DFT results

Crystal; Space group; Case; Functional; Remark; Result
Mo2 Ta1; Fd-3m; -; PBEsol+DMFT; -; "maximum long-time d-shell magnetic moment in the paramagnetic phase 0.114 Bohr magnetons; maximum short-time (τ = 0) d-shell moment 1.752 Bohr magnetons; quasiparticle mass renormalization 1.069"
B1 In1 Nb1 Ta1; P-3m1; -; PBEsol+DMFT; -; "maximum long-time d-shell magnetic moment in the paramagnetic phase 0.000 Bohr magnetons; maximum short-time (τ = 0) d-shell moment 1.705 Bohr magnetons; quasiparticle mass renormalization 1.040"
Nb1 O6 Pb1 Sn2; P4mm; fixed Sn2TiPbO6 cell; PBEsol+DMFT; -; "maximum long-time d-shell magnetic moment in the paramagnetic phase 0.308 Bohr magnetons; maximum short-time (τ = 0) d-shell moment 1.452 Bohr magnetons; quasiparticle mass renormalization 1.417"
CrRuP; Pnma; at 5 GPa; PBEsol+DMFT; -; "maximum long-time d-shell magnetic moment in the paramagnetic phase 2.953 Bohr magnetons; maximum short-time (τ = 0) d-shell moment 3.330 Bohr magnetons"
Co2 Fe5 Pd1; I-4m2; +0.5% biaxial strain parallel to (001); PBEsol+DMFT; -; "maximum long-time d-shell magnetic moment in the paramagnetic phase 2.326 Bohr magnetons; maximum short-time (τ = 0) d-shell moment 2.634 Bohr magnetons"
Al1 C3 Cr2 Ta2; P63/mmc; -; PBEsol+DMFT; -; "maximum long-time d-shell magnetic moment in the paramagnetic phase 0.617 Bohr magnetons; maximum short-time (τ = 0) d-shell moment 2.018 Bohr magnetons; quasiparticle mass renormalization 1.578"
nickel (Ni); -; +1.5% biaxial strain parallel to (110); PBEsol+DMFT; -; "maximum long-time d-shell magnetic moment in the paramagnetic phase 0.321 Bohr magnetons; maximum short-time (τ = 0) d-shell moment 1.041 Bohr magnetons; quasiparticle mass renormalization 2.280"
Cd1 Fe5; Cmmm; fixed Fe5Zn cell; PBEsol+DMFT; -; "maximum long-time d-shell magnetic moment in the paramagnetic phase 1.949 Bohr magnetons; maximum short-time (τ = 0) d-shell moment 2.385 Bohr magnetons"
Mn3 Pt5; P2/m; -1% biaxial strain parallel to (001); PBEsol+DMFT; -; "maximum long-time d-shell magnetic moment in the paramagnetic phase 3.785 Bohr magnetons; maximum short-time (τ = 0) d-shell moment 3.914 Bohr magnetons"
Bi3 Co1 Mn1; Cmmm; +3.6% [001]/[010] shear strain; PBEsol+DMFT; -; "maximum long-time d-shell magnetic moment in the paramagnetic phase 3.744 Bohr magnetons; maximum short-time (τ = 0) d-shell moment 3.851 Bohr magnetons"
Mo1 Ni2 Te6; C2/m; -; PBEsol+DMFT; "not the ground state; doubtful: the cells may differ in a second way, such as a distortion that only some of them made, so their differences needn't come from the stated change"; maximum long-time d-shell magnetic moment in the paramagnetic phase 1.540 Bohr magnetons
MnFe5CoGe; P2/m; +1% biaxial strain in the (100) plane; PBEsol+DMFT; -; "maximum long-time d-shell magnetic moment in the paramagnetic phase 3.039 Bohr magnetons; maximum short-time (τ = 0) d-shell moment 3.326 Bohr magnetons"
RuCo4Al5; P4/mmm; -; PBEsol+DMFT; -; "maximum long-time d-shell magnetic moment in the paramagnetic phase 0.136 Bohr magnetons; maximum short-time (τ = 0) d-shell moment 1.361 Bohr magnetons; quasiparticle mass renormalization 1.336"
NiAl4; I4/m; -2.4% biaxial strain in the (001) plane; PBEsol+DMFT; -; "maximum long-time d-shell magnetic moment in the paramagnetic phase 0.049 Bohr magnetons; maximum short-time (τ = 0) d-shell moment 0.986 Bohr magnetons; quasiparticle mass renormalization 1.092"
Fe1 In1 Mn6 O2; Fm-3m; -2.4% biaxial strain parallel to (001); PBEsol+DMFT; -; "maximum long-time d-shell magnetic moment in the paramagnetic phase 3.655 Bohr magnetons; maximum short-time (τ = 0) d-shell moment 3.790 Bohr magnetons"
H1 Rh1 S2; Pmn21; -; PBEsol+DMFT; -; "maximum long-time d-shell magnetic moment in the paramagnetic phase 0.000 Bohr magnetons; maximum short-time (τ = 0) d-shell moment 1.173 Bohr magnetons"